DFT results

At the r²SCAN level, a stack of monoclinic ZrO2(010) between TiN(001) electrodes (IF1) (remark: one small model of the interface; the same calculation in HSE06 failed its lab check on electron barriers) shows a hole injection barrier from the electrode Fermi level into the oxide valence band of 3.78 eV.
At the r2SCAN-D4/SMD//B3LYP-D4 with 12 explicit outer waters level, the reaction [Ru(H2O)6]³⁺ + C10H8N2 ⇌ [Ru(C10H8N2)(H2O)4]³⁺ + 2 H2O in aqueous solution (ligand, in any protonation state: 2,2′-bipyridine) (remark: the same calculation in ωB97M-V/SMD missed its lab check; the method's mean absolute error on like measurements is 1.9 log units) shows a log10 of the stability constant at 25 °C of 20.9.
According to PBEsol, scandium-doped Hf0.5Zr0.5O2 in the polar Pca2_1 phase, Sc on 6.25% of cation sites with compensating V_O on 1.56% of O sites (in-plane lattice fixed to the polar phase's (001) plane at -1% biaxial strain, most stable orientation of this phase, one Hf15Zr15Sc2O63 special quasirandom structure) (remark: not checked against measurements) has a ΔE vs. polar Pca21 film of 0.0 meV per formula unit.
According to r²SCAN, an O vacancy (charge +2) in amorphous In-Ga oxide (In:Ga = 1:5) (remark: not checked against measurements; a learned potential made the glass; without the cell's charged background, about 0.2 eV higher per unit of positive charge; with the core hole its sign may differ; some sites aren't minima in HSE06; some sites include a lasting rearrangement of the glass) has an average over 8 defect sites of the mean initial-state O 1s core-level binding-energy shift of O atoms within 4 Å of the defect, relative to the same atoms without the defect of 0.24 eV, a ΔBE(O 1s) (initial state, with defect minus without for the same atoms, mean over O at r ≤ 4 Å from the defect, min over 8 sites) of 0.08 eV and an initial-state O 1s binding energy shift (averaged over O atoms within 4 Å of the defect, relative to the same atoms in the defect-free structure, maximum of 8 sites) of 0.37 eV.
At the r²SCAN level, the (20-25) twin boundary in WC-type WC (remark: a lower structure may exist) shows a closest C-C approach of 1.52 angstrom, a d_min(C-W) of 2.03 angstrom and a closest W-W approach of 2.77 angstrom.
At the r²SCAN level, a Zn atom (bonded to 4 O; 3.48 Å from the defect) at an O vacancy holding one H (charge -1; as H on metal; the missing O was bonded to 1 In, 1 Ga and 1 Zn; nearest metals Zn at 1.6 Å, Ga at 2.0 Å, In at 2.5 Å, Ga at 3.2 Å and Zn at 3.7 Å) in low-density a-InGaZnO4 (ρ = 4.75 g/cm³) (remark: not checked against measurements; a learned potential made the glass; metals trap two of the electrons, and in HSE06 such forms are almost never as stable as charge +1; without the cell's charged background, about 0.2 eV higher per unit of positive charge; with the core hole its sign may differ) shows a Zn 1s binding energy shift in the initial-state approximation, relative to the Zn mean in the pristine film of -0.01 eV and an initial-state zinc 1s core-electron binding energy minus that of the same atom without the defect of -0.43 eV.
According to CCSD(T)//ωB97X-D3(BJ), the gas-phase dissociative electron attachment e⁻ + AlMe2(NCO) → AlMe(NCO) + CH3⁻ (remark: not checked against measurements) has a 0 K thermochemical threshold energy of 3.53 eV.
At the HSE06 on r2SCAN geometries level, an O atom (bonded to 3 In and 1 Zn at 1.93 to 2.30 Å) in In-Ga-Zn oxide (amorphous, 3:1:2 metal atomic ratio) (defect-free, melt-quenched sample 1) (remark: such values missed their lab check; a learned potential made the glass; the sign means little, as η is near 1) shows an oxygen-17 quadrupolar coupling C_Q of 2.07 MHz.
At the LDA level, wurtzite GaN ((0001) film at 0% biaxial strain, uniform polarization reversal through the layered hexagonal structure) shows a half of the polarisation reversal 2P_s along the c-axis of 136.6 μC/cm².
According to PBEsol, HfO2 in the tetragonal P42/nmc structure with Nb replacing 6.25% of the cations and N replacing 3.12% of the anions (fully relaxed, single Hf30Nb2O62N2 SQS) (remark: not checked against measurements; the tetragonal cell is distorted, and is tetragonal only on average) has a shortest pseudocubic lattice parameter of 5.049 angstrom, a second-longest pseudocubic lattice parameter of 5.080 angstrom and a longest pseudocubic lattice parameter of 5.176 angstrom.
At the rev-vdW-DF2//r2SCAN+rVV10 level, SiH2(NEt2)2 adsorbed on Si(100)-(2×1), with one H on each dimer atom (molecularly adsorbed at 0.42 per nm²) (remark: not checked against measurements) shows a binding energy to the surface (negative if bound) of -0.59 eV.
At the DD-PBE0 on r2SCAN geometries level, an extra Na atom in silicon-rich hydrogenated amorphous silicon nitride (SiN:H) with 13% H (charge +1, mean over cells) (remark: not checked against measurements; the glass is a bond-switching model; a lower path may be missing) shows a migration energy barrier to a distance of 10 Å, referenced to the lowest site of 2.27 eV.